Calculated properties

When CuMg4O5 (Pnnm) is calculated with hybrid DFT (HSE06), the calculated energy gap is 3.62 eV.